Simulation summary

## YNi₈In₃ in R3m
r²SCAN results
intraband plasma frequency: 3.28 eV
r.m.s. Fermi speed: 2.68 ×10⁵ m/s
product of electrical resistivity ρ and carrier mean free path λ: 12.9 ×10⁻¹⁶ Ω m²
smallest principal plasma frequency: 2.80 eV
plasma frequency along the direction where it is highest: 3.49 eV
resistivity–mean free path product along the best axis: 11.6 ×10⁻¹⁶ Ω m²

## Al2Te3 in R3
r2SCAN+rVV10 results
⟨V_Bader⟩(Al): 9.0 Å^3
⟨V_Bader⟩(Te): 46.7 Å^3

## BaAs₂Te₂Se₆ in P-1
r2SCAN+rVV10 results
bulk modulus: 22 GPa

## Zn₂CrTa₂O₈ in P-1
r2SCAN+U results
pressure derivative of the band gap: -77.1 meV/GPa
computed slope of Eg versus the natural logarithm of volume: 9.21 eV
computed dE_g^dir/d ln V: 9.07 eV
d ln μ/d ln V of the magnetic moment μ: 0.23
K: 119 GPa

## MnAlP in Pnma
r²SCAN results
remark: With all its spins parallel, the crystal lies 95 meV per spin above this order in r2SCAN, which is far less than in the model. So its spins don't follow the model, and none of these values can be relied on
average spin moment per Mn atom including induced moments: 1.98 μB

## Li2WO4-IV in C2/c
r²SCAN results
Pugh's ductility index (B/G): 2.54
P-wave velocity VP: 4.46 km/s
S-wave velocity VS: 2.27 km/s
average speed of sound: 2.54 km/s
Debye characteristic temperature: 348 K
κph,min: 1.1 W m-1 K-1
measured: Li2WO4 (R-3): Debye temperature = 205 K (uncertainty 40 K, X-ray diffraction)

## nickel niobate in P4₂/mnm
r2SCAN+U results
conduction-band effective mass: 2.10 m_0

## Rh2Ga9 in Pc
r²SCAN results
electronic DOS at the Fermi energy: 0.22 per eV per atom

## Ba₃Zn₄Sn₄ in Immm
r²SCAN results
worst-axis resistivity scaling figure of merit ρ0 × λ: 179 ×10⁻¹⁶ Ω m²

## Ba6Zn7F26 in C2/m
r²SCAN results
splitting of the top two valence bands: 0.02 eV

## ZnMnCl6 in P-31m
r2SCAN+U+rVV10 results
conduction-band effective mass: 17.00 m_0

## Ti3NiRh2GaAl2 in Amm2
r²SCAN results
400–700 nm absorption cross section per volume of a sphere in water in the small-particle limit: 11 μm²/μm³
700–1350 nm absorption cross section per volume of a sphere in water in the small-particle limit: 3.4 μm²/μm³